DFT results

crystal & symmetry & method & result \\
\hline
Fr3AlF6 & Fm-3m & DFT (r2SCAN) & Al 3p electron count per atom (filled states) 0.5; centroid of the occupied Al 3p PDOS (E$_{VBM}$ = 0) -2.49 eV; F 2p electron count per atom (filled states) 5.8; centroid of the occupied F 2p PDOS (E$_{VBM}$ = 0) -1.07 eV \\
Sc$_{5}$Pd$_{2}$Bi intermetallic & I4/mcm & DFT (r2SCAN) & Bi 6p electron count per atom (filled states) 4.0; occupied Bi 6p band centre relative to E$_{F}$ -3.35 eV \\
La$_{2}$RhIn$_{6}$Sn$_{2}$ intermetallic & P4/mmm & DFT (r2SCAN) & Sn 5p electron count per atom (filled states) 2.5; occupied Sn 5p band centre relative to E$_{F}$ -2.52 eV \\
Sr$_{2}$PdIn$_{3}$ intermetallic & Cm & DFT (r2SCAN) & Pd 4d electron count per atom (filled states) 9.5; occupied Pd 4d band centre relative to E$_{F}$ -2.76 eV; In 5s electron count per atom (filled states) 1.3; occupied In 5s band centre relative to E$_{F}$ -5.47 eV; In 5p electron count per atom (filled states) 2.5; occupied In 5p band centre relative to E$_{F}$ -2.11 eV \\
TlPuF$_{4}$ (thallium plutonium fluoride) & P4/mmm & r2SCAN+U & Pu 5f electron count per atom (filled states) 5.2; centroid of the occupied Pu 5f PDOS (E$_{VBM}$ = 0) -0.57 eV; F 2p electron count per atom (filled states) 5.5; centroid of the occupied F 2p PDOS (E$_{VBM}$ = 0) -5.21 eV \\
CeIr$_{2}$Zn$_{20}$ intermetallic & Fd$\bar{3}$m & DFT (r2SCAN) & Zn 3d electron count per atom (filled states) 10; occupied Zn 3d band centre relative to E$_{F}$ -7.55 eV \\
C$_{24}$H$_{22}$I$_{6}$S$_{6}$ & P$\bar{1}$ & r2SCAN+rVV10 & C 2p electron count per atom (filled states) 3.1; H 1s electron count per atom (filled states) 0.7; centroid of the occupied H 1s PDOS (E$_{VBM}$ = 0) -5.82 eV; S 3p electron count per atom (filled states) 3.8; I 5p electron count per atom (filled states) 5.2; centroid of the occupied I 5p PDOS (E$_{VBM}$ = 0) -1.32 eV \\
CsRb$_{2}$TlBi$_{2}$ intermetallic & Ibam & r2SCAN+rVV10 & Cs 5p electron count per atom (filled states) 6.0; centroid of the occupied Cs 5p PDOS (E$_{VBM}$ = 0) -9.90 eV; Rb 4p electron count per atom (filled states) 6.0; centroid of the occupied Rb 4p PDOS (E$_{VBM}$ = 0) -12.22 eV; Tl 6s electron count per atom (filled states) 1.4; centroid of the occupied Tl 6s PDOS (E$_{VBM}$ = 0) -5.92 eV \\
Ni3PdAl4 & P4/mmm & DFT (r2SCAN) & Ni 3d electron count per atom (filled states) 9.0; occupied Ni 3d band centre relative to E$_{F}$ -2.29 eV; Pd 4d electron count per atom (filled states) 9.3; occupied Pd 4d band centre relative to E$_{F}$ -4.59 eV; Al 3p electron count per atom (filled states) 2.3; occupied Al 3p band centre relative to E$_{F}$ -4.52 eV \\
CsRbCdSn & P21/m & DFT (r2SCAN) & Sn 5s electron count per atom (filled states) 1.7; centroid of the occupied Sn 5s PDOS (E$_{VBM}$ = 0) -6.23 eV; Sn 5p electron count per atom (filled states) 3.9; centroid of the occupied Sn 5p PDOS (E$_{VBM}$ = 0) -0.92 eV \\
FeNpO4 & P21/c & r2SCAN+U & O 2p electron count per atom (filled states) 4.6; centroid of the occupied O 2p PDOS (E$_{VBM}$ = 0) -3.81 eV \\
MgZn3Al12 & P4/mmm & DFT (r2SCAN) & Zn 3d electron count per atom (filled states) 9.9; occupied Zn 3d band centre relative to E$_{F}$ -7.92 eV; Al 3p electron count per atom (filled states) 2.3; occupied Al 3p band centre relative to E$_{F}$ -4.36 eV \\
Zr2V3Ge4 & P21/c & DFT (r2SCAN) & Zr 4d electron count per atom (filled states) 3.2; occupied Zr 4d band centre relative to E$_{F}$ -2.70 eV; V 3d electron count per atom (filled states) 4.0; occupied V 3d band centre relative to E$_{F}$ -2.01 eV; Ge 4s electron count per atom (filled states) 1.3; occupied Ge 4s band centre relative to E$_{F}$ -9.70 eV \\
Mg$_{4}$Pd$_{2}$CuAu intermetallic & R$\bar{3}$m & DFT (r2SCAN) & Pd 4d electron count per atom (filled states) 9.7; occupied Pd 4d band centre relative to E$_{F}$ -3.12 eV; Cu 3d electron count per atom (filled states) 9.9; occupied Cu 3d band centre relative to E$_{F}$ -3.01 eV; Au 5d electron count per atom (filled states) 9.8; occupied Au 5d band centre relative to E$_{F}$ -5.28 eV \\
Y$_{8}$P$_{3}$NSe$_{4}$ & R$\bar{3}$m & DFT (r2SCAN) & Se 4p electron count per atom (filled states) 4.7; occupied Se 4p band centre relative to E$_{F}$ -4.55 eV \\
TlBiCdSe$_{3}$ (thallium bismuth cadmium selenide) & P2$_{1}$/m & r2SCAN+rVV10 & Tl 6s electron count per atom (filled states) 1.9; centroid of the occupied Tl 6s PDOS (E$_{VBM}$ = 0) -4.33 eV; Tl 6p electron count per atom (filled states) 1.0; Bi 6s electron count per atom (filled states) 2.0; centroid of the occupied Bi 6s PDOS (E$_{VBM}$ = 0) -10.08 eV; Bi 6p electron count per atom (filled states) 2.3 \\
Ba$_{2}$YAg$_{3}$Bi$_{4}$ intermetallic & P$\bar{4}$m2 & r2SCAN+rVV10 & Bi 6s electron count per atom (filled states) 1.8; occupied Bi 6s band centre relative to E$_{F}$ -11.46 eV; Bi 6p electron count per atom (filled states) 4.0; occupied Bi 6p band centre relative to E$_{F}$ -2.96 eV \\
TiV$_{2}$C$_{2}$ (titanium vanadium carbide) & Immm & DFT (r2SCAN) & Ti 3d electron count per atom (filled states) 2.8; occupied Ti 3d band centre relative to E$_{F}$ -2.52 eV; V 3d electron count per atom (filled states) 3.8; occupied V 3d band centre relative to E$_{F}$ -2.68 eV; C 2p electron count per atom (filled states) 3.3; occupied C 2p band centre relative to E$_{F}$ -4.13 eV \\
Ce$_{2}$OsRhAs$_{2}$O$_{2}$ & P$\bar{4}$m2 & DFT (r2SCAN) & Rh 4d electron count per atom (filled states) 8.2; occupied Rh 4d band centre relative to E$_{F}$ -3.32 eV; As 4s electron count per atom (filled states) 1.6; occupied As 4s band centre relative to E$_{F}$ -12.31 eV; As 4p electron count per atom (filled states) 3.4; occupied As 4p band centre relative to E$_{F}$ -4.61 eV \\
AgF2 & Cmce & r2SCAN+rVV10 & Ag 4d electron count per atom (filled states) 9.3; centroid of the occupied Ag 4d PDOS (E$_{VBM}$ = 0) -2.50 eV; F 2p electron count per atom (filled states) 5.6; centroid of the occupied F 2p PDOS (E$_{VBM}$ = 0) -3.56 eV \\
BaIn2P2 & P21/m & r2SCAN+rVV10 & Ba 5p electron count per atom (filled states) 6.0; centroid of the occupied Ba 5p PDOS (E$_{VBM}$ = 0) -13.71 eV; In 5s electron count per atom (filled states) 1.1; centroid of the occupied In 5s PDOS (E$_{VBM}$ = 0) -5.91 eV; In 5p electron count per atom (filled states) 1.9; P 3p electron count per atom (filled states) 4.2 \\
Lu$_{2}$FeB$_{6}$ (lutetium iron boride) & Pbam & DFT (r2SCAN) & Lu 5d electron count per atom (filled states) 2.2; occupied Lu 5d band centre relative to E$_{F}$ -4.48 eV; Lu 4f electron count per atom (filled states) 14; occupied Lu 4f band centre relative to E$_{F}$ -4.26 eV; Fe 3d electron count per atom (filled states) 6.8; occupied Fe 3d band centre relative to E$_{F}$ -2.29 eV \\
La4SbP3 & Pmmm & r2SCAN+rVV10 & La 5d electron count per atom (filled states) 1.9; La 4f electron count per atom (filled states) 0.2; occupied La 4f band centre relative to E$_{F}$ -1.18 eV; Sb 5s electron count per atom (filled states) 1.5; occupied Sb 5s band centre relative to E$_{F}$ -8.28 eV; Sb 5p electron count per atom (filled states) 3.8 \\
Ca$_{2}$Au$_{4}$ZnGa$_{3}$ intermetallic & P$\bar{4}$m2 & DFT (r2SCAN) & Ga 4p electron count per atom (filled states) 2.7; occupied Ga 4p band centre relative to E$_{F}$ -3.12 eV \\